First-principles data

Cd₂InSbS₄Br₂ (Cm, no. 8) | r2SCAN (remark: doubtful: it includes the strain energy of another functional's geometry) | energy of mixing from CdSbS2Br and CdInS2Br in the C2/m structure 41.38 meV/atom